First-principles data

## gallium(III) nitride, iridium in an interstitial position (Ir$_{i}$), charge +2, spin 1/2, about Cs symmetry, nucleus: Ga with 4 N at 1.92 to 1.96 Å, 5.45 Å from the atom with the most spin
PBEsol on HSE06 geometries results
remark: this charge is never the stable one; the isotropic part lacks core polarization
isotropic hf interaction constant a of ⁶⁹Ga: 7.55 MHz
⁶⁹Ga anisotropic hyperfine parameter b (A∥ = a + 2b): 2.89 MHz